Simulation summary

formula; space group; system; theory; result; expt.
monoclinic Ca2Ir2Si2B; C2/m; -; r2SCAN, Reuss's bound at 300 K; B_R (300 K, r2SCAN) 95.6 GPa; -
monoclinic calcium dicarbide-III; -; -; Meep, on r2SCAN with the gap of HSE06; "wire grid polarizer contrast ratio at 248 nm 6.9 dB; transmission of the wire grid at 248 nm 78 %"; -
monoclinic BaSrCaWO6; Cm; -; r2SCAN+rVV10; "density 6.36 g/cm^3; ΔE vs. competing phases 14 meV per atom; E_coh per atom 6.30 eV atom⁻¹"; -
monoclinic zinc diazide; P2_1/c; -; r2SCAN+rVV10; compression modulus 29 GPa; -
orthorhombic MgGa2SnN4; Pmn2_1; -; DFT-r2SCAN; formation energy per atom -0.55 eV atom⁻¹; -
rock-salt yttrium monobismuthide; Fm-3m; -; DFT-r2SCAN; formation energy per atom -1.13 eV atom⁻¹; formation enthalpy = -44 kcal/mol (NaCl type)
YMoN2; Pnma; (101) surface; DFT-r2SCAN; specific surface energy 2.02 J/m^2; -
SrPdTeO6; P312; -; DFT-HSE06; total magnetic moment per atom 0.00 μB/atom; -